First-principles data

Within PW91, S [Pm-3m] (at 4.5 GPa) (remark: doubtful: it includes the strain energy of another functional's geometry) is found to have an enthalpy relative to the P3221 structure of 341.5 meV/atom.